First-principles data

Compound  Symmetry  System  expt.  Functional  Remark  Surface energy [J/m2]
Zn$_3$MgO$_4$  P3m1  (11-20) slab, 8.0 Å thin film  -  DFT (LDA)  -  1.35
In (indium metal)  Im-3m  (001) slab, 5.7 Å thin film  In (I4/mmm): mean surface energy 0.674 J/m² (high temperature, near melting point)  SevenNet-0 (machine-learned potential)  -  0.30
PtRuMn$_2$P$_2$  Pmn2$_1$  (100) slab, 3.6 Å thin film  -  DFT (PBEsol)  -  1.91
RbO$_3$Br  R3m  (11-20) slab, 9.2 Å thin film  -  r2SCAN+D3(BJ)-ATM  -  0.29
MoWO$_5$  Amm2  (010) slab, 7.5 Å thin film  -  DFT (r2SCAN)  doubtful: it includes the strain energy of another functional's geometry  0.89
TiTaCo2Si2  Pmn21  (100) surface, 3.6 Å film  -  DFT (PBE)  doubtful: it includes the strain energy of another functional's geometry  2.32
SnSrO$_2$  P2$_1$/m  (010) slab, 8.9 Å thin film  -  DFT (PBEsol)  -  0.52
thortveitite-type cadmium pyrovanadate  -  (110) slab, 16.3 Å thin film  -  rSCAN  doubtful: it includes the strain energy of another functional's geometry  0.53
SnS (tin(II) sulfide)  Pnma  (010) slab, 6.0 Å thin film  -  DFT (PBE)  doubtful: it includes the strain energy of another functional's geometry  0.43
Cd$_2$SSe  P4/mmm  (110) slab, 5.5 Å thin film  -  PET-OMAD-S (machine-learned potential)  -  0.25
FeB-type hafnium monosilicide  -  (100) slab, 3.4 Å thin film  -  DFT (PBEsol)  -  2.65
B$_2$AsSb  R3m  (11-20) slab, 3.5 Å thin film  -  PET-OMat-S (machine-learned potential)  -  0.91
TiGeO4  Pmn21  (100) surface, 7.3 Å film  -  DFT (PBEsol)  -  1.90
CuAsN$_2$  I-42d  (110) slab, 8.0 Å thin film  -  DFT (PBE)  doubtful: it includes the strain energy of another functional's geometry  0.63
corundum-type vanadium trioxide  -  (0001) slab, 4.8 Å thin film  -  PET-OMat-S (machine-learned potential)  -  1.31
Cu$_3$InO$_2$  R-3m  (0001) slab, 6.5 Å thin film  -  DFT (PBEsol)  -  0.17
Nb$_2$O$_5$ (niobia)  Pmmn  (010) slab, 19.5 Å thin film  -  DFT (PBE)  -  0.58
Fe2Ni  Immm  (010) surface, 5.1 Å film  -  DFT (r2SCAN)  doubtful: it includes the strain energy of another functional's geometry  2.54
delta-tungsten mononitride  P-6m2  (11-20) slab, 7.1 Å thin film  -  DFT (LDA)  -  2.30
SnGeO$_4$  P2/c  (001) slab, 5.1 Å thin film  -  DFT (r2SCAN)  doubtful: it includes the strain energy of another functional's geometry  1.24
FeCo2  P-6m2  (11-20) surface, 7.3 Å film  -  DFT (r2SCAN)  doubtful: it includes the strain energy of another functional's geometry  1.76
NiCoHfSi$_2$  I-4m2  (100) slab, 3.7 Å thin film  -  AM05  doubtful: it includes the strain energy of another functional's geometry  2.53
GeSiN2O  Cm  (010) surface, 8.9 Å film  -  WC  doubtful: it includes the strain energy of another functional's geometry  1.91
GaAuO$_3$  Cc  (010) slab, 18.8 Å thin film  -  DFT (PBEsol)  -  0.65